Simulation summary

Task: estimate the r2SCAN+rVV10 result for monoclinic Ba5Nb2O9(O2) (C2/c, no. 15).
Answer: magnetic moment 0.00 μB/atom

Task: estimate the r2SCAN+rVV10 result for scheelite-type ScVO4 (I41/a).
Answer: magnetic moment 0.00 μB/atom

Task: estimate the r2SCAN+U result for trigonal GdCrTeO6 (P-31c, no. 163).
Answer: magnetic moment 0.00 μB/atom

Task: estimate the r2SCAN meta-GGA result for trigonal Ba3Si6O9N4 (P3, no. 143).
Answer: magnetic moment 0.00 μB/atom

Task: estimate the r2SCAN meta-GGA result for tetragonal Fe14AlSi (P4/mmm, no. 123).
Answer: magnetic moment 2.22 μB/atom

Q: What does r2SCAN meta-GGA give for tetragonal Li2GaBS4 (I-4, no. 82)?
A: The magnetic moment is 0.00 μB/atom.

Q: What does r2SCAN meta-GGA give for LaPdPt3B (P6/mmm)?
A: The magnetic moment is 0.00 μB/atom.

Q: What does r2SCAN+rVV10 give for wurtzite BeSe (P6_3mc, no. 186)?
A: The magnetic moment is 0.00 μB/atom.

Task: estimate the r2SCAN meta-GGA result for orthorhombic Sc23Al40PO96 (C222, no. 21).
Answer: magnetic moment 0.00 μB/atom

Q: What does r2SCAN meta-GGA give for Ti4Zn2N (Fd-3m)?
A: The magnetic moment is 0.00 μB/atom.

Q: What does r2SCAN+U give for trigonal K2BaMnV2O8 (P-3m1, no. 164) (remark: the magnetic order is undecided)?
A: The magnetic moment is 0.36 μB/atom.

Task: estimate the r2SCAN meta-GGA result for rhombohedral AgMg8Al15O32 (R-3m, no. 166) (remark: the magnetic order is undecided).
Answer: magnetic moment 0.04 μB/atom

Q: What does r2SCAN meta-GGA give for orthorhombic perovskite NdLuO3 (remark: 4f moments left out)?
A: The magnetic moment is 0.00 μB/atom.

Q: What does r2SCAN+rVV10 give for Cu2SiSe2S (Imm2)?
A: The magnetic moment is 0.00 μB/atom.

Task: estimate the r2SCAN meta-GGA result for trigonal Li2BaSe2 (P-3m1, no. 164).
Answer: magnetic moment 0.00 μB/atom

Task: estimate the HSEsol result for tetragonal HgCd15Zn16Se32 (I-4m2, no. 119).
Answer: magnetic moment 0.00 μB/atom

Task: estimate the r2SCAN+rVV10 result for monoclinic CaZrV2O8 (C2/c, no. 15).
Answer: magnetic moment 0.00 μB/atom

Task: estimate the r2SCANh result for beta-TaON (P2_1/c, no. 14).
Answer: magnetic moment 0.00 μB/atom

Q: What does r2SCAN meta-GGA give for orthorhombic SrCu2Zn3 (Cmcm, no. 63)?
A: The magnetic moment is 0.00 μB/atom.

Q: What does r2SCAN+U give for monoclinic LaSm3Fe4O12 (Pm, no. 6) (remark: 4f moments left out)?
A: The magnetic moment is 0.00 μB/atom.

Task: estimate the r2SCAN meta-GGA result for triclinic K4Bi2O5 (P-1, no. 2).
Answer: magnetic moment 0.00 μB/atom

Q: What does HSE06 hybrid DFT give for CaCdW2O8 (I-4)?
A: The magnetic moment is 0.00 μB/atom.

Task: estimate the r2SCAN+U result for triclinic Ti7RuSi8O28 (P1, no. 1) (remark: the magnetic order is undecided).
Answer: magnetic moment 0.00 μB/atom

Task: estimate the r2SCAN meta-GGA result for CuPN2 (I-42d).
Answer: magnetic moment 0.00 μB/atom

Q: What does r2SCAN+U+rVV10 give for monoclinic Mn3Ga2O8 (C2/m, no. 12)?
A: The magnetic moment is 0.00 μB/atom.

Q: What does r2SCAN meta-GGA give for Sr2GeO4 (I4/mmm)?
A: The magnetic moment is 0.00 μB/atom.

Q: What does r2SCANh give for monoclinic Sn7MoO16 (C2, no. 5)?
A: The magnetic moment is 0.00 μB/atom.

Task: estimate the r2SCAN meta-GGA result for LiCd2InSe4 (Pmn21).
Answer: magnetic moment 0.00 μB/atom

Task: estimate the DFT (PBEsol) result for hexagonal Zr2Al3C4 (P6_3/mmc, no. 194).
Answer: magnetic moment 0.00 μB/atom

Task: estimate the HSE06+D3 result for Cu3AsTe4 (I-42m).
Answer: magnetic moment 0.00 μB/atom

Q: What does r2SCAN+rVV10 give for rhombohedral ZrB (R-3m, no. 166)?
A: The magnetic moment is 0.00 μB/atom.

Q: What does r2SCAN meta-GGA give for cubic NbTcBe4 (F-43m, no. 216)?
A: The magnetic moment is 0.00 μB/atom.